{"formula": "rhombohedral Rb2Cd(CO3)2", "sg": "R-3m", "xc": "r²SCAN+SOC", "valence spin splitting [meV]": 0.00, "valence spin splitting coefficient α [eV Å]": 0.00, "conduction spin splitting [meV]": 0.00, "conduction spin splitting coefficient α [eV Å]": 0.00}
{"formula": "orthorhombic Ti3Pd2Zn3", "sg": "Immm", "xc": "DFT-r2SCAN", "field gradient Vzz (Pd) [×10²¹ V/m²]": 1.56, "field gradient's asymmetry (Pd)": 0.64, "quadrupole coupling size (Pd) [MHz]": 24.8, "highest NQR line (Pd) [MHz]": 6.97}